DFT results

Hf2MnIr [P4/mmm] by r2SCAN -> total magnetic moment per atom 0.00 μ_B/atom
Ta<sub>4</sub>TlTe<sub>2</sub> [I4/mmm] by r2SCAN -> V/N 24.6 Å^3/atom
CdI2-type titanium ditelluride by r2SCAN+D4 -> energy per unit area required to peel a layer from the bulk 17.9 meV Å⁻²
GaAl<sub>3</sub>Sb<sub>4</sub> [P-43m] by DD-RSH-CAM with spin-orbit coupling -> computed lowest direct band-to-band transition energy minus band gap in DD-RSH-CAM 0.19 eV
Na<sub>3</sub>Ga<sub>3</sub>W<sub>2</sub>O<sub>12</sub> [Ia-3d] by HSE06 -> computed minimum direct band gap 4.22 eV
LiVW<sub>3</sub>S<sub>8</sub> [P6<sub>3</sub>/mmc] by r2SCAN -> shear modulus G 36 GPa, E-modulus 88 GPa
Y<sub>2</sub>HfO<sub>5</sub> [Cmcm] by an estimate of Ce³⁺'s light (r2SCAN+U ΔSCF and a learned potential's force constants, scaled to measurement) -> estimated Ce³⁺ 5d→4f emission energy 2.58 eV
Sc2GaTe [P63/mmc], (10-11) surface by r2SCAN -> work function Φ 3.90 eV